{"compound": "InGaZnO4 in the amorphous phase", "system": "O atom (bonded to 3 In and 1 Zn; 3.87 Å from the defect) at an O vacancy (charge 0; the missing O was bonded to 1 In and 3 Zn; nearest metals Zn at 1.7 Å, Zn at 1.9 Å, In at 2.0 Å, Zn at 2.5 Å and Ga at 3.5 Å)", "method": "HSE06 on r²SCAN geometries", "remark": "such values missed their lab check; a learned potential made the glass; it may ionize in a larger cell", "¹⁷O quadrupolar coupling constant C_Q [MHz]": 3.58}
{"compound": "Ag(100) + 3.0 Br/nm² (adsorbed on the bare surface)", "system": "simulation cell with a 1.33 nm² cross-section parallel to the surface", "method": "r²SCAN+rVV10", "remark": "from a provisional projection", "back-bond strength as mean ICOHP before modification, Ag–Ag bonds that stay intact at surface Ag bonding to 1 added Br [eV]": -0.65, "⟨ICOHP⟩ of intact Ag–Ag backbonds, after modification, surface Ag with 1 added Br [eV]": -0.63}
{"compound": "bromellite (BeO)", "system": "silicon atom occupying a beryllium lattice site, charge state +2, free-carrier scattering neglected, defect concentration 1 × 10²⁰ cm⁻³, directionally averaged", "method": "HSE06 (partly with r²SCAN force constants) + T-matrix and Boltzmann transport", "remark": "the same calculation in r2SCAN missed its lab check on dopants that give free carriers", "lattice thermal conductivity κ_L at 300 K in the mass-only approximation for defect scattering [W m⁻¹ K⁻¹]": 245}
{"compound": "amorphous In-Ga-Zn-O (In:Ga:Zn = 3:1:1)", "system": "O atom (bonded to 4 In; 2.89 Å from the defect) at an O vacancy holding two H (charge +2; as one H on metal and a hydroxyl; the missing O was bonded to 3 In and 1 Ga; nearest metals Ga at 1.7 Å, In at 2.3 Å, In at 2.6 Å, In at 2.9 Å and In at 3.3 Å)", "method": "r²SCAN", "remark": "such values missed their lab check; a learned potential made the glass", "¹⁷O quadrupolar coupling constant C_Q [MHz]": 1.99, "electric-field-gradient (EFG) asymmetry η": 0.82}
{"compound": "SiH2F2 adsorbed on the NiSi (010) facet terminated by nickel and silicon (b axis shortest, c axis longest)", "method": "detailed balance with unit sticking on optB88-vdW//rev-vdW-DF2", "remark": "the same calculation in rev-vdW-DF2 missed its lab check on binding energies", "log10 of the desorption rate constant in s⁻¹ at 200 °C": 9.5, "log10 of the desorption rate constant in s⁻¹ at 300 °C": 10.7, "log10 of the desorption rate constant in s⁻¹ at 400 °C": 11.6}
{"compound": "Ge(110) covered with hydrogen except at the reacting site", "system": "band of the rock of CH3 bonded to Si (mixed with the wag of SiH2 bonded to C and Ge; 2 modes per cell) at the reacting site after the step SiH3CH3(g) → SiH2CH3* + H* (at two bonded surface atoms (bare Ge and bare Ge)), cell covering 1.4 square nanometres", "method": "r²SCAN+rVV10", "remark": "not checked against measurements; this method's intensities are noisy on Si and Ge, and weak ones by twofold or more; the product may have lower forms", "integrated IR absorption intensity per cell, polarised along the surface normal [km/mol]": 94}
{"compound": "La(SH)2(g) dissociating to La(SH)(g) and SH(g)", "method": "PBE0-D3(BJ)//ωB97X-D3(BJ)", "remark": "not checked against measurements", "BDE(0 K) [eV]": 3.79}
{"compound": "C2H6(ads) on RuAl(100) with Al termination", "method": "rev-vdW-DF2", "change in zero-point energy upon adsorption [eV]": 0.01, "Bader net charge Q_ads [e]": -0.06, "Δφ on adsorption at 1.07 nm² per adsorbate [eV]": -0.11, "highest-frequency harmonic mode of the adsorbate [1/cm]": 3011}
{"compound": "SiO2 (amorphous, dried, strained and exposed Si, free OH: 1.4/nm²)", "system": "C atom (bonded to 3 H and N; one of 4 alike) of intact adsorbed SiMe2(NMe2)2, adsorbate coverage of 0.69 per nm²", "method": "r²SCAN ΔSCF on r²SCAN+rVV10 geometries", "remark": "not checked against measurements; one small patch, and a learned potential made the glass; the surface is metastable, as it has a lower form", "C 1s core-level binding energy minus that of C bonded to 3 H and one N in SiMe2(NMe2)2(g) [eV]": 0.86, "initial-state contribution to the C 1s core-level shift relative to C bonded to 3 H and N in gas-phase SiMe2(NMe2)2 [eV]": 1.71, "C 1s ΔE_B, final-state part (ref. C bonded to 3 H and 1 N in SiMe2(NMe2)2 gas) [eV]": -0.85}
{"compound": "monoclinic HfO2", "system": "nitrogen in an interstitial position complexed with hydrogen in an interstitial position, charge +2, C1 symmetry, local vibrational mode: the 3rd highest of 4, a bend or wag of H across its bond to N", "method": "r²SCAN", "remark": "the structure may be metastable in r2SCAN", "mode kinetic energy fraction on the defect H": 0.88, "mode kinetic energy fraction on the defect N": 0.06, "fraction of the mode's kinetic energy on one O atom 1.44 Å from the defect N atom": 0.04}
{"compound": "O-deficient site (V_O) with added F close to the a-HfO2/a-SiO2 interface", "system": "0.3 Å deep in a-HfO2, measured from interface 1", "method": "HSE06", "remark": "one site in one model; its depth differs with its charge; this method missed its lab check", "E_t − E_v (+1/-1), a-HfO2 [eV]": 3.68}
{"compound": "SiGe (F-43m) with B on 6.25% of the Ge sites (1.5×10²¹ cm⁻³)", "system": "ordered alloy, periodic array of neutral dopants, at the undoped r2SCAN lattice, no spin-orbit coupling", "method": "TASK on r²SCAN geometries", "remark": "not checked against measurements", "computed host E_g without dopants [eV]": 1.105}